First-principles data

Task: estimate the r²SCAN+rVV10 result for polar orthorhombic Hf0.5Zr0.5O2 whose cation sites are 12.5% La and 6.25% Ti, with 3.12% of the O sites vacant to compensate (relaxed lattice parameters and positions (zero stress), one Hf13Zr13La4Ti2O62 SQS, no configurational averaging) (remark: not checked against measurements).
Answer: lattice parameter a 5.273 angstrom, unit-cell dimension along the b axis 5.128 angstrom and unit-cell edge c 5.145 angstrom